Calculated properties

With r²SCAN + harmonic transition-state theory, we obtain for oxygen vacancy near the interface of silicon (001) with Si₄O₅N₂ (4.7 Å into the amorphous Si4O5N2 from interface 1, total charge 0, reaction: among the atoms of Si-Si + H2, a step that breaks H-H and forms Si-H and Si-H) (remark: one path at one site in one model; a more direct path may be much lower; may include a change elsewhere in the stack; only H's modes are counted; no tunnelling; not checked against measurements) a kf,H/kf,D at 125 °C of 1.8, a kf,H/kf,D at 400 °C of 1.9, a hydrogen/deuterium rate ratio of the back reaction at 125 °C of 2.5 and a hydrogen/deuterium rate ratio of the back reaction at 400 °C of 1.8.
Calculations on a 3-atom Ru cluster on bare Si0.5Ge0.5(100), with buckled dimers (p(2×2)) (lowest-energy isomer located, incl. any surface reaction) with r²SCAN+rVV10 (remark: this method missed its lab check; may include a change of the surface itself; an atom lies within the surface; it reacts with the surface, and a lower structure may well be missing) yield a per-atom dissociation energy of the supported cluster into isolated adatoms of 1.30 eV, a formation energy per metal atom (reference: bulk metal) of 0.54 eV and an E_bind per atom, free-atom reference (positive = stable) of 6.13 eV.
Calculations on H_i in the interfacial region of SiO₂ on Si(111) (0.1 Å into the amorphous SiO2 from interface 2, bonded to 2 Si at charge +1, bonded to 1 Si at charge -1, Fermi level at the VBM of Si, against H2 molecules) with DFT-HSE06 (remark: one site in one model; not checked against measurements) yield a defect formation energy in charge state +1 of 0.53 eV, a defect formation energy in charge state 0 of 1.47 eV and a defect formation energy in charge state -1 of 2.32 eV.
With ωB97M-V/C-PCM//B3LYP-D4, we obtain for the aqueous cleavage of the Si-O bond of SiF3-OSi(OH)F2 (a cluster model of SiO2) by water (3 further explicit waters, in pure water, associative path) (remark: this method missed its lab check; the change with temperature is unreliable) a lg(k/s⁻¹) per bond from Eyring theory in pure H2O at 80 °C of 7.7 and a lg(k/s⁻¹) per bond from Eyring theory in pure H2O at 160 °C of 6.9.
With DFT-PBEsol, we obtain for C atoms randomly occupying interstitial sites in elemental tantalum (space group Im-3m, no. 229) (c = 12.0/100 per lattice site) a shortest C–C distance of 2.82 Å, a minimum C–Ta nearest-neighbor distance of 1.96 Å and a shortest Ta–Ta distance of 2.52 Å.
With detailed balance with unit sticking on optB88-vdW//rev-vdW-DF2, we obtain for HCN adsorbed on Al/Co-terminated CoAl(110) (remark: the same calculation in rev-vdW-DF2 missed its lab check on binding energies) a log10(k_des/s⁻¹) at 200 °C of -5.5, a log10(k_des/s⁻¹) at 300 °C of -1.6 and a log10(k_des/s⁻¹) at 400 °C of 1.2.
Calculations on the gas-phase reaction GeEt4 + HF → GeEt3F + C2H6 with r²SCAN-D4//PBE0-D3(BJ) yield a ΔH_298K for the reaction of -104.7 kJ/mol.
Calculations on a pair of neutral Na and Tl atoms in vacuum (lowest-energy state found, with respect to the isolated atoms) with scalar-relativistic MP2 (remark: not checked against measurements; lacks spin-orbit coupling, which matters here) yield an interaction energy ΔE_int at 1.5 Å of 15.34 eV, an interaction energy ΔE_int at 1.6 Å of 10.63 eV, an interaction energy ΔE_int at 1.8 Å of 5.257 eV, an interaction energy ΔE_int at 2 Å of 2.483 eV, an interaction energy ΔE_int at 2.2 Å of 1.030 eV and an interaction energy ΔE_int at 2.4 Å of 0.262 eV.